Calculated properties

- hafnium mononitride (P63/mmc, no. 194), neutral interstitial C, 36-atom host supercell: r²SCAN density of states within about 0.4 eV of the Fermi level 0.233 states/eV per atom
- Zr3O (R-3c), Na substituting for Zr, 1 in 24: HSE06 density of states within about 0.4 eV of the Fermi level 0.416 states/eV per atom
- CoGa2Al6 (P31m, no. 157): r²SCAN density of states within about 0.4 eV of the Fermi level 0.269 states/eV per atom
- VCr3 (P4/mmm, no. 123): r²SCAN-L density of states within about 0.4 eV of the Fermi level 0.634 states/eV per atom
- Hf3Ti4N7 (R3m, no. 160), substitutional O impurity at the N site (site 1 of 7), doped with 4.76% oxygen: HISS (remark: doubtful: this method may have relaxed the cell to another structure than the given one) density of states within about 0.4 eV of the Fermi level 0.247 states/eV per atom
- YPt2Ge (P63/mmc), Pd substituting for Pt, 1 in 16: r²SCAN-L density of states within about 0.4 eV of the Fermi level 0.403 states/eV per atom
- Pd5AuIn4 (P4/mmm, no. 123), substitutional Cu impurity at the Au site, site fraction 1/4: r²SCAN+SOC density of states within about 0.4 eV of the Fermi level 0.321 states/eV per atom
- TaPtSe3Te (Cm, no. 8): HSE06+D3(BJ) density of states within about 0.4 eV of the Fermi level 0.367 states/eV per atom, shear modulus (Hill average) 30.02 GPa, Young's modulus (Hill average) 75.46 GPa, Poisson's ratio (Hill average) 0.257